First-principles data

## Ag$_{8}$KRbSe$_{3}$Te$_{3}$ in No. 25
PBEsol results
V/N: 24.8 Å3/atom

## AlGa$_{2}$Se$_{5}$TeTl$_{3}$ in No. 8
PBE+D3(BJ) results
V/N: 28.4 Å3/atom

## NbSe$_{8}$Ta in No. 89
PBEsol results
V/N: 22.0 Å3/atom

## CIn$_{2}$S in No. 160
PBE results
V/N: 21.4 Å3/atom